Computed values

When calcium platinum antimonide (CaPt2Sb2) (space group P4/nmm) is calculated with PET-MAD-S 1.6 (machine-learned potential), the maximum zone-centre vibrational frequency of the computational cell is 199.8 cm^-1.